Calculated properties

crystal  symmetry  system  method  remark  result
MoSi2  I4/mmm  P interstitial migration, phosphorus substitutes for and ejects a lattice silicon atom during migration, along [001], where diffusion is fastest  PBEsol + harmonic transition-state theory on rescaled r2SCAN geometries and vibrations  not checked against measurements; most of the impurity would be trapped at vacancies, so a measured diffusivity would be lower  log10 of the diffusion coefficient in m²/s at 100 °C -24.8; log10 of the diffusion coefficient in m²/s at 400 °C -16.4; log10 of the diffusion coefficient in m²/s at 800 °C -12.5; effective activation energy of diffusivity, −k_B d(ln D)/d(1/T), at 400 °C 1.40 eV; common logarithm of the diffusion frequency factor D₀ in m²/s at 400 °C -5.9
TiAlN2  I4_1/amd  I interstitial migration, in its stable configuration I displaces N and occupies its site, in the direction of fastest diffusion, which lies in the (001) plane  r2SCAN + harmonic transition-state theory  not checked against measurements; the small cell strains the interstitial, raising its energy; the small cell strains the saddle, raising its energy; one saddle of the network is mostly a move of host atoms, with an assumed prefactor; a lower path may have been missed; most of the impurity would be trapped at vacancies, so a measured diffusivity would be lower; reaching this path from the most stable site may cost more  log10 of the diffusion coefficient in m²/s at 100 °C -61.7; log10 of the diffusion coefficient in m²/s at 400 °C -37.5; log10 of the diffusion coefficient in m²/s at 800 °C -26.3; effective activation energy of diffusivity, −k_B d(ln D)/d(1/T), at 400 °C 4.02 eV; common logarithm of the diffusion frequency factor D₀ in m²/s at 400 °C -7.4
TiB2  P6/mmm  N interstitial migration, ∥ [001], fastest axis  r2SCAN + harmonic transition-state theory  not checked against measurements; one hop wasn't confirmed by a DFT saddle, so a barrier may be higher; most of the impurity would be trapped at vacancies, so a measured diffusivity would be lower; reaching this path from the most stable site may cost more  log10 of the diffusion coefficient in m²/s at 100 °C -12.2; log10 of the diffusion coefficient in m²/s at 400 °C -10.0; log10 of the diffusion coefficient in m²/s at 800 °C -9.0; effective activation energy of diffusivity, −k_B d(ln D)/d(1/T), at 400 °C 0.36 eV; common logarithm of the diffusion frequency factor D₀ in m²/s at 400 °C -7.3
NbSi2  P6222  P migration by the interstitial mechanism, on the way P takes a site of Si and pushes that atom out, in the slowest direction, within the (001) plane  r2SCAN+rVV10 + harmonic transition-state theory on rescaled r2SCAN geometries and vibrations  not checked against measurements; one saddle of the network is mostly a move of host atoms, with an assumed prefactor; most of the impurity would be trapped at vacancies, so a measured diffusivity would be lower  log10 of the diffusion coefficient in m²/s at 100 °C -19.0; log10 of the diffusion coefficient in m²/s at 400 °C -13.2; log10 of the diffusion coefficient in m²/s at 800 °C -10.6; effective activation energy of diffusivity, −k_B d(ln D)/d(1/T), at 400 °C 0.94 eV; common logarithm of the diffusion frequency factor D₀ in m²/s at 400 °C -6.2
ZrSi2  Cmcm  B interstitial migration, stable site: B in place of Si, Si pushed out, slowest path, the [010] direction  RPBE + harmonic transition-state theory on rescaled r2SCAN geometries and vibrations  not checked against measurements; one saddle of the network is mostly a move of host atoms, with an assumed prefactor; an unconverged hop may be higher; most of the impurity would be trapped at vacancies, so a measured diffusivity would be lower  log10 of the diffusion coefficient in m²/s at 100 °C -21.0; log10 of the diffusion coefficient in m²/s at 400 °C -14.3; log10 of the diffusion coefficient in m²/s at 800 °C -11.3; effective activation energy of diffusivity, −k_B d(ln D)/d(1/T), at 400 °C 1.09 eV; common logarithm of the diffusion frequency factor D₀ in m²/s at 400 °C -6.1
Ru2Al3  I4/mmm  P migration by the interstitial mechanism, in the fastest direction, within the (001) plane  r2SCAN + harmonic transition-state theory  not checked against measurements; most of the impurity would be trapped at vacancies, so a measured diffusivity would be lower  log10 of the diffusion coefficient in m²/s at 100 °C -23.1; log10 of the diffusion coefficient in m²/s at 400 °C -15.6; log10 of the diffusion coefficient in m²/s at 800 °C -12.1; effective activation energy of diffusivity, −k_B d(ln D)/d(1/T), at 400 °C 1.24 eV; common logarithm of the diffusion frequency factor D₀ in m²/s at 400 °C -6.3
single C atom inserted into amorphous W36Si14N50  -  average over simulation cells, without tunneling correction  RPBE + harmonic transition-state theory on rescaled r2SCAN geometries and vibrations  not checked against measurements; a cell of the glass isn't fully settled; the settled glass's own saddles weren't calculated, which makes the barrier unsure; a most stable site has a host atom moved to another place, and a lower one may have been missed; the glass itself settled at a site, which makes this unsure; the glass itself settled at a saddle, which makes this unsure; leaves out a cell with no converged saddle; for H in metallic glasses such barriers are mostly above the measured ones; a learned potential made the glass; may be off by several orders of magnitude  log10 of the diffusion coefficient in m²/s at 25 °C -60.7; log10 of the diffusion coefficient in m²/s at 100 °C -49.9; log10 of the diffusion coefficient in m²/s at 400 °C -30.6
TaC  Fm-3m  Ar interstitial migration, in its equilibrium configuration Ar kicks out a host C atom and occupies its site  r2SCAN+rVV10 + harmonic transition-state theory on rescaled r2SCAN geometries and vibrations  not checked against measurements; the small cell strains the interstitial, raising its energy; the small cell strains the saddle, raising its energy; a lower path may have been missed; most of the impurity would be trapped at vacancies, so a measured diffusivity would be lower  log10 of the diffusion coefficient in m²/s at 100 °C -54.9; log10 of the diffusion coefficient in m²/s at 400 °C -33.9; log10 of the diffusion coefficient in m²/s at 800 °C -24.2; effective activation energy of diffusivity, −k_B d(ln D)/d(1/T), at 400 °C 3.48 eV; common logarithm of the diffusion frequency factor D₀ in m²/s at 400 °C -7.8
Ti  P6_3/mmc  He interstitial migration, ∥ [001], fastest axis  PBEsol + harmonic transition-state theory on rescaled r2SCAN geometries and vibrations  not checked against measurements  log10 of the diffusion coefficient in m²/s at 100 °C -9.7; log10 of the diffusion coefficient in m²/s at 400 °C -7.7; log10 of the diffusion coefficient in m²/s at 800 °C -6.8; effective activation energy of diffusivity, −k_B d(ln D)/d(1/T), at 400 °C 0.33 eV; common logarithm of the diffusion frequency factor D₀ in m²/s at 400 °C -5.2
Ni  Fm-3m  I interstitial migration, FM, in its equilibrium configuration I sits on a Ni lattice site, having kicked out the original Ni atom  PBEsol + harmonic transition-state theory on rescaled RPBE geometries and vibrations  not checked against measurements; the lowest interstitial has a host atom off its site, which may take a high barrier to reach; in the undisturbed crystal it would dissolve less, bind to vacancies more strongly and perhaps move faster; the small cell strains the interstitial, raising its energy; the small cell strains the saddle, raising its energy; most of the impurity would be trapped at vacancies, so a measured diffusivity would be lower  log10 of the diffusion coefficient in m²/s at 100 °C -20.0; log10 of the diffusion coefficient in m²/s at 400 °C -14.6; log10 of the diffusion coefficient in m²/s at 800 °C -12.1; effective activation energy of diffusivity, −k_B d(ln D)/d(1/T), at 400 °C 0.89 eV; common logarithm of the diffusion frequency factor D₀ in m²/s at 400 °C -7.9